DFT results

We ran r2SCAN+rVV10 on a short-circuited Mo(110)/wurtzite Al₀.₆₇Sc₀.₃₃N(0001)/Mo(110) capacitor (8 cation planes thick, ordered alloy with zigzag chains of the rarer cation, bcc Mo strained to fit the film, abrupt single-domain model, with Hf in place of all the outermost cations at its top interface, polarized away from the top interface) (remark: not checked against measurements) and found that its electron barrier shift ΔΦe at the upper interface (nonstoichiometric minus stoichiometric) is -0.12 eV.